{"compound": "CeNiC2", "space_group": "Amm2", "method": "DFT-PBE", "volumetric mass density [g/cm3]": 7.07, "energy above the convex hull of competing phases [meV atom⁻¹]": 4, "cohesion energy [eV atom⁻¹]": 6.45, "density of states at the Fermi level [per eV per atom]": 1.50}
{"compound": "tetragonal RaSrTe4", "space_group": "I422, #97", "method": "r²SCAN+rVV10", "volumetric mass density [g/cm3]": 5.97, "energy above the convex hull of competing phases [meV atom⁻¹]": 61, "cohesion energy [eV atom⁻¹]": 3.59}
{"compound": "tetragonal ErIr2Si2", "space_group": "P4/nmm, #129", "method": "DFT-PBE", "remark": "4f moments left out", "net spin moment [μ_B/atom]": 0.0}
{"compound": "trigonal BiPbTe4", "space_group": "P-3m1, #164", "system": "start: r²SCAN", "method": "GW (G0W0@r²SCAN)", "calculated E_gap [eV]": 0.8}
{"compound": "Ti2Fe4Zn", "space_group": "P6/mmm", "method": "DFT-r2SCAN", "formation energy [eV atom⁻¹]": -0.1}
{"compound": "tetragonal EuPd2Si2", "space_group": "I4/mmm, #139", "method": "DFT-r2SCAN", "volumetric mass density [g/cm3]": 7.85, "energy above the convex hull of competing phases [meV atom⁻¹]": -60, "cohesion energy [eV atom⁻¹]": 4.79, "density of states at the Fermi level [per eV per atom]": 0.74}
{"compound": "Sr2PdWO6", "space_group": "P21/c", "method": "DFT-r2SCAN", "calculated E_gap [eV]": 1.4}
{"compound": "triclinic AsClHfO4", "space_group": "P-1, #2", "method": "DFT-HSE06", "calculated E_gap [eV]": 5.9}